ScGaTi2Sn2Nb2O16 in P2, no. 3 was studied in r²SCAN, where its ρ equals 5.55 g/cm³, its energy above the lowest-energy combination of other phases equals 48 meV atom⁻¹ and its E_coh equals 6.11 eV/atom.